First-principles data

formula; symmetry; functional; distance to the next valence band [eV]
PrBi2O4Cl; No. 123; r2SCAN; 0.29
Na3LiCe2O6; C2/m; r2SCAN; 0.04
C17H19NO3; P21; r2SCAN+rVV10; 0.00
Rb2Cd3(SO4)3(OH)2·2H2O; No. 36; r2SCAN; 0.00
Er2ZnS4; Pnma; r2SCAN; 0.00
Ba2Br3Cl; Pn-3m; r2SCAN+rVV10; 0.00
Na3Y3HfSe8; No. 166; r2SCAN+rVV10; 0.00
Cs2RbSb2Cl9; P-3m1; r2SCAN+rVV10; 1.92